{"compound": "ordered In0.8Ga0.2P0.8As0.2", "space_group": "I-4m2", "method": "GW (G₀W₀@PBEsol)", "calculated widest gap in the density of states around E_F [eV]": 0.977, "calculated HOMO-LUMO energy gap ΔE_HL [eV]": 0.977}